Calculated properties

Within r2SCAN+rVV10 with HSE06 band edges, a v_Se center in AgCd₂GaSe₄ [I4̄2m, no. 121] (under the most favorable growth conditions for the defect) is found to have a formation energy with Fermi level in mid gap of 2.17 eV.